{"compound": "VTiCN", "space_group": "P4/nmm", "method": "r2SCAN meta-GGA", "ρ(300 K) [micro-ohm cm]": 58.4}
{"compound": "TaTi2Al4", "space_group": "I4/mmm", "method": "DFT (PBEsol)", "ρ(300 K) [micro-ohm cm]": 37.4}